Simulation summary

Compound & Symmetry & Method & Ti 3d electron count per atom (filled states) & Titanium 3d band centre (filled states only, Fermi level at zero) [eV] & Ag 4d electron count per atom (filled states) & Silver 4d band centre (filled states only, Fermi level at zero) [eV] & Zn 3d electron count per atom (filled states) & Zinc 3d band centre (filled states only, Fermi level at zero) [eV] \\
\hline
AgTiZn4 & P6/mmm, hexagonal & r²SCAN & 3.4 & -1.47 & 9.8 & -5.15 & 10 & -7.62 \\